First-principles data

With PBEsol, we obtain for Ba2PdO3 in No. 71 an E_f of -2.00 eV per atom.